DFT results

1. Ti6Rh2Mn3Co [I4mm]: DFT (PBEsol) volume 13.2 Å³ per atom